Computed values

Q: What does r2SCAN+rVV10 give for orthorhombic HgNa2Cl4 (Cmmm, orthorhombic)?
A: The electron effective mass along [001] is 0.49 m0, the electron m* (∥ b) is 0.57 m0 and the electron effective mass along a is 0.58 m0.

Q: What does r2SCAN+rVV10 give for monoclinic HgTlPS4 (P21/m, monoclinic)?
A: The electron m* (∥ b) is 0.42 m0, the me* at 8° from [10−1] is 0.43 m0 and the conduction-band effective mass 21° off the bc-plane normal is 2.0 m0.

Q: What does r2SCAN+U give for trigonal Nb2NiSr3O9 (P-3m1, trigonal)?
A: The in-plane electron effective mass m*ab is 1.0 m0 and the electron effective mass along [001] is 2.0 m0.

Q: What does r2SCAN+U+rVV10 give for lepidocrocite (FeO2H) (Cmc21, orthorhombic)?
A: The electron effective mass along a is 1.2 m0 and the electron m* (∥ b) is 32 m0.

Q: What does r2SCAN+rVV10 give for rhombohedral AgRbB2Cl8 (R-3, rhombohedral)?
A: The in-plane electron effective mass m*ab is 1.1 m0 and the electron effective mass along [001] is 1.4 m0.

Task: estimate the r²SCAN result for monoclinic ScY7O12 (C2/c, monoclinic).
Answer: effective electron mass at 5° to the ab-plane normal 0.65 m0, electron m* (∥ b) 0.66 m0 and electron effective mass at 5° from the a axis 0.69 m0

Task: estimate the r²SCAN result for orthorhombic FeZnCu4Ge2S8 (Amm2, orthorhombic).
Answer: electron effective mass along [001] 6.0 m0, electron m* (∥ b) 10 m0 and electron effective mass along a 24 m0

Task: estimate the r²SCAN result for tetragonal AgKC2 (P4/mmm, tetragonal).
Answer: in-plane electron effective mass m*ab 0.78 m0 and electron effective mass along [001] 0.36 m0